DFT results

r2SCAN predicts that a tantalum-on-indium substitution (Ta_In) in zinc-blende indium monophosphide (charge +2, atom: P with 1 Ta at 2.40 Å and 3 In at 2.65 Å, 2.4 Å from the defect) has a ground-state Bader charge of P of -0.95 e and a change in P Bader charge relative to the perfect crystal of -0.13 e.